Computed values

Crystal, Space group, Case, Theory, Result
(110) tetragonal lanthanum dicarbide surface, -, t_film = 8.4 Å, DFT (PBE), N(E) within ~0.2 eV of EF 0.335 states/eV per atom
PtNiSi2, P4mm, -, DFT (LDA), mean atomic volume 12.8 Å3/atom